Simulation summary

- Br diffusion along the Σ11 (113)[1-10] symmetric tilt grain boundary in fcc Rh: DFT-PBEsol (remark: the same calculation in r2SCAN missed its lab check) segregation energy from its most stable site in bulk Rh (negative if bound) -0.71 eV
- gaseous Cu(dmae)2, name: bis(2-dimethylaminoethoxo)copper: binary-encounter-Bethe (BEB) theory on G0W0 levels//ωB97X-D3(BJ) (remark: not checked against measurements) peak total electron-impact ionization cross section 35.2 Å², electron energy at the peak of the ionization cross section 83 eV
- Zn-O bond-breaking reaction between HF and Zn(OH)(H2O)2-OIn(OH)2(H2O) in water (model cluster for oxides of In, Ga, Zn or Sn, including IGZO and ITO), 3 further explicit waters, etchant at 1 mol/L, a path on which the metal first binds the new group: LC-ωPBE-D3(BJ)/SMD//B3LYP-D4 (remark: this method missed its lab check; the metal has fewer neighbors than in many solids, so may react far more easily than its film; the metal may hold too few waters; ωB97M-V's barriers on metals are below measured ones; forms with a further bridge, which can be much lower, were left out) Gibbs energy barrier at 25 °C (largest rise from the reactants or any minimum reached first) 40.1 kJ/mol, log10 of the Eyring rate per bond in s⁻¹ (25 °C, 1 mol/L of etchant) 5.8
- As dangling bond (backed by three Ga) near the interface of HfO2 on GaAs(110), 1.2 Å into the GaAs from interface 2, the lower (110) face of GaAs against HfO2, total charge +1, reaction: As-H → bare As + H in a nearby bond: DFT-r2SCAN (remark: one path at one site in one model; the bonds that change differ from those named; a carrier stays in the bands, so the reacting atoms have another charge; not checked against measurements) forward barrier 1.37 eV, reverse barrier 1.38 eV, reaction energy (final less initial state) -0.01 eV
- the gas-phase ligand exchange WO(CH3)3F + Al(CH3)3 → WO(CH3)4 + Al(CH3)2F: transition-state theory with Eckart tunneling on PW6B95-D3(BJ)//ωB97X-D3(BJ) (remark: not checked against measurements; a lower saddle may exist; overstated, as the saddle lies below the reactants) log10 of the rate constant in cm³ molecule⁻¹ s⁻¹ (100 °C, high-pressure limit) -13.2, log10 of the rate constant in cm³ molecule⁻¹ s⁻¹ (200 °C, high-pressure limit) -13.6, log10 of the rate constant in cm³ molecule⁻¹ s⁻¹ (300 °C, high-pressure limit) -13.9, log10 of the rate constant in cm³ molecule⁻¹ s⁻¹ (400 °C, high-pressure limit) -14.0
- In-Ga-Zn oxide (amorphous, 3:1:1 metal atomic ratio), O atom (bonded to 2 In and 1 Ga; 3.95 Å from the defect) at an O vacancy with one H 2.2 Å away (charge -1; as H on metal; the missing O was bonded to 4 In; the metals nearest to the vacant site are In at 1.8 Å, In at 2.0 Å, In at 2.4 Å, In at 2.6 Å and In at 3.7 Å): DFT-r2SCAN (remark: not checked against measurements; a learned potential made the glass; it may ionize in a larger cell; metals trap two of the electrons, and in HSE06 such forms are almost never as stable as charge +1; without the cell's charged background, about 0.2 eV higher per unit of positive charge; with the core hole its sign may differ) initial-state O 1s binding-energy shift (relative to its element's mean in the defect-free film) -0.32 eV, initial-state O 1s binding-energy shift (relative to the same atom without the defect) -0.11 eV
- (100) LiF surface, ligand transfer F* + HCOOH → HCOO* + HF, which hands HCOO to a top Li atom (originally bonded to 5 F), 1.18 nm² cell: HSE06-D3(BJ)//r2SCAN+rVV10 (remark: not checked against measurements) adsorption energy before reaction (negative if bound) -0.67 eV
- Li/Hf co-doped rocksalt GaN with 4.17% Li and 8.33% Hf on the cation sites, stress-free, one quasi-random Ga42Hf4Li2N48 cell: DFT-PBEsol (remark: not checked against measurements) lattice constant a 4.262 Å
- gallium phosphide, Ga-site As, charge -1, spin 1/2, about C3v symmetry, nucleus: P with 3 Ga at 2.33 to 2.35 Å and 1 As at 2.42 Å, 2.42 Å from the atom with the most spin, mean of 3 alike: PBEsol on HSE06 geometries (remark: a mean over unlike nuclei or directions) net spin on the atom (in its Voronoi cell) 0.107 electrons
- Si (Fd-3m) with V on 3.12% of the Si sites (1.5×10²¹ cm⁻³), periodic array of neutral dopants, at the undoped r2SCAN lattice, no spin-orbit coupling: HSE06 on r2SCAN geometries (remark: not checked against measurements; unreliable, as the coarse k-mesh may polarize the carriers falsely; its carriers are neither clearly free nor bound) magnetic moment per dopant 3 μB, magnetic moment on V 2.40 μB, magnetic moment on V's neighbors 0.00 μB
- monoclinic ZrO2 (P21/c), Pt on Zr's site, net spin 1 μB at charge -1 and 0 μB at charge -2, in a metastable form at charge -1: DFT-HSE06 (remark: one charge is never the lowest (negative U); the host also self-traps holes; such barriers missed their lab check, and real ones can be far lower) Marcus capture barrier (hole capture at charge -2) 0.36 eV
- gallium arsenide, missing As atom paired with Ga-site Be, charge -1, spin 1/2, about Cs symmetry, nucleus: As with 4 Ga at 2.44 to 2.49 Å, 2.49 Å from the atom with the most spin, mean of 2 alike: r2SCAN on HSE06 geometries (remark: this charge is never the stable one; the isotropic part lacks core polarization; in a test radical the isotropic part was over 25% off the all-electron value) isotropic ⁷⁵As hyperfine coupling a 126 MHz, axial ⁷⁵As hyperfine coupling b (A∥ = a + 2b) 16.9 MHz
- gaseous SF3Cl, name: chlorotrifluorosulfur: binary-encounter-Bethe (BEB) theory on G0W0 levels//ωB97X-D3(BJ) (remark: not checked against measurements) electron-impact ionization rate coefficient (Maxwellian electrons, kT = 2 eV) 5.6e-17 m³/s, electron-impact ionization rate coefficient (Maxwellian electrons, kT = 3 eV) 7.1e-16 m³/s, electron-impact ionization rate coefficient (Maxwellian electrons, kT = 5 eV) 6.7e-15 m³/s, electron-impact ionization rate coefficient (Maxwellian electrons, kT = 10 eV) 4.6e-14 m³/s
- hydroxylated anatase TiO2(001) surface (4.7 terminal OH/nm²), O atom (bonded to H and C; accepting an H bond from O, donating 2 H bonds to O) of intact adsorbed acetylacetone (enol), coverage 0.78 per nm²: PBEsol ΔSCF on r2SCAN+rVV10 geometries (remark: not checked against measurements; the real surface's full reconstruction is left out) core-level O 1s binding-energy shift (relative to O bonded to H and C in gaseous Hacac) 0.26 eV
- amorphous In-Ga-O with In:Ga = 1:5, O atom (bonded to 3 Ga at 1.85 to 2.05 Å), defect-free, quenched sample 3: DFT-r2SCAN (remark: such values missed their lab check; a learned potential made the glass) quadrupole coupling C_Q of ¹⁷O 4.46 MHz, field-gradient asymmetry η 0.21
- interstitially incorporated Ni in amorphous AlN, mean over cells' lowest sites: DFT-r2SCAN (remark: not checked against measurements; a learned potential made the glass; charge or spin leaves the guest in some cells; inside a band) transition level above valence band (+3/+2) -0.52 eV
- gallium nitride, Ga-site Mg paired with Ga-site Cd, in its lowest form at each charge: DD-r2SCAN (remark: the pair may not be bound; not checked against measurements) relaxation volume (charge -2, Fermi level at the valence band top) 12.2 Å³, relaxation volume (charge -2, Fermi level at the conduction band bottom) 0.1 Å³, slope of the formation energy with tensile biaxial strain in the (001) plane (charge -2, Fermi level at the valence band top) -210 meV/%, slope of the formation energy with tensile strain under uniaxial stress along [100] (charge -2, Fermi level at the valence band top, minimum over orientations) -72 meV/%, slope of the formation energy with tensile strain under uniaxial stress along [100] (charge -2, Fermi level at the valence band top, maximum over orientations) -68 meV/%
- one iridium atom adsorbed on a 1T-phase PtSe2 monolayer: rev-vdW-DF2 (remark: the same calculation in r2SCAN+rVV10 missed its lab check on barriers; a lower site was missed; the adatom is metastable, as it's lower once it enters or rearranges the surface; it may sink or react before it hops) hopping diffusion barrier in the easiest direction 0.866 eV
- (0001) face of beta-Si3N4 carrying 6.0 NH2 and 6.0 NH groups per square nanometer, etch step (*N)2(*NH)Hf(NH2) + HCl(g) → (*N)2(*NH)HfCl + NH3(g) (HCl replacing NH2; Hf in place of the reacting Si atom; the site also has a dative bond to *NH), 1.50 nm² cell: RPBE//r2SCAN+rVV10 (remark: r2SCAN+rVV10 missed its lab check on barriers; a barrierless path may exist; a higher saddle may lie on the way; the saddle covers only a later part of the step; the saddle covers only part of the step; the saddle may be that of another motion) reverse barrier (from the adsorbed products) 0.44 eV
- lone Ag adatom on 1.5% biaxially compressed Mo(110): r2SCAN+rVV10 (remark: this method missed its lab check on metal adatoms) adsorption energy from the free atom (negative if bound) -3.084 eV
- SrTiO3 (perovskite, 8 f.u. cell, 2 Na in place of Sr, 2 Nb in place of Ti), one quasi-random cell, stress-free, space group P1, pseudocubic axes a ≤ b ≤ c: DFT-PBEsol (remark: not checked against measurements; functionals give different space groups; the cell is polar, so this may be a frozen ferroelectric's response; omits the quantum motion that keeps real SrTiO3 non-polar; includes local shifts around the defects) ionic polarization from formal charges 16.6 μC/cm²
- amorphous SiO2 with 1.4 free OH per nm², etch step (*O)3Si(OH) + HCl(g) → (*O)2SiCl(OH) + *OH (HCl breaking the Si-O back bond), at the Si that starts bonded to O at 1.62, O at 1.63, O at 1.65 and O at 1.66 Å, whose 1.66 Å bond breaks, 1.45 nm² cell: HSE06-D3(BJ)//r2SCAN+rVV10 with a CCSD(T) cluster correction (remark: not checked against measurements; one patch of a glass that a learned potential made; one site of one small amorphous model; the surface is metastable, as it has a lower form) adsorption energy before reaction (negative if bound) -0.37 eV, reaction energy (from the separated reactants to the product) -1.34 eV
- Cu (Fm-3m), free-standing 3.1 nm thick (111) film, 15 atomic layers, with 9 O atoms/nm² adsorbed in an ordered layer on the top face, 300 K, current along [10-1], by projection on atomic spheres: DFT-r2SCAN (remark: magnetic here, unlike the bulk, perhaps spuriously; functionals differ widely on its moments) share of the ballistic conductance (layer 12 from the top) 6.7 %, share of the ballistic conductance (layer 13 from the top) 6.7 %, share of the ballistic conductance (layer 14 from the top) 6.5 %, share of the ballistic conductance (layer 15 from the top) 6.7 %
- InAl3As4 (P-43m), Li on In's site, an ordered alloy, in the growth that favours it most, with chemical potentials relative to the elements of -1.14 eV for Li and -0.76 eV for In: r2SCAN with HSE06 band edges (remark: not checked against measurements) formation energy with Fermi level at valence band top (charge -2) 3.22 eV, formation energy with Fermi level in mid gap 1.07 eV